r2SCAN meta-GGA run on Li2MgGeS4 (space group Pmn21) finished: energy separation between the two highest valence bands = 0.01 eV
r2SCAN meta-GGA run on Co5Al2SiB2 (space group P4/mbm) finished: Vzz at the B nucleus = -0.48 ×10²¹ V/m², boron electric field gradient (EFG) asymmetry parameter = 0.46, B quadrupolar coupling magnitude = 0.474 MHz, highest pure quadrupole resonance frequency of boron = 0.245 MHz
r2SCAN+rVV10 run on Cs3PaTe4 (space group Cmmm) finished: calculated Eg = 0.80 eV
r2SCAN meta-GGA run on Sc3GeSe2 (space group Immm) finished: 450 nm reflectance = 38 %, 550 nm reflectance = 38 %, 633 nm reflectance = 38 %, 650 nm reflectance = 38 %
r2SCAN+rVV10 run on Zr3Te2S4 (space group P3m1) finished: interband ε2 at 0.5 eV = 0.14, interband ε2 at 0.75 eV = 3.9, interband ε2 at 1 eV = 6.2, interband ε2 at 1.25 eV = 11, interband ε2 at 1.5 eV = 21, interband ε2 at 2 eV = 6.5
r2SCAN+rVV10 run on C13H11Cl2NO4 (space group P-1) finished: energy separation between the two highest valence bands = 0.07 eV
r2SCAN meta-GGA run on Ti3Ta2MoB4 (space group Amm2) finished: Vzz at the Ta nucleus = 16.3 ×10²¹ V/m², tantalum electric field gradient (EFG) asymmetry parameter = 0.34, Ta quadrupolar coupling magnitude = 1251 MHz, highest pure quadrupole resonance frequency of tantalum = 265 MHz, Vzz at the Mo nucleus = 2.95 ×10²¹ V/m², molybdenum electric field gradient (EFG) asymmetry parameter = 0.05
r2SCAN meta-GGA run on YSc5Pt6 (space group Cmmm) finished: intraband plasma frequency = 6.24 eV, rms band velocity at the Fermi level = 7.11 ×10⁵ m/s, figure of merit ρ0λ = 9.25 ×10⁻¹⁶ Ω m², minimum plasma energy ħω_p = 6.11 eV, maximum plasma energy ħω_p = 6.43 eV, figure of merit ρλ along the optimal transport axis = 8.88 ×10⁻¹⁶ Ω m²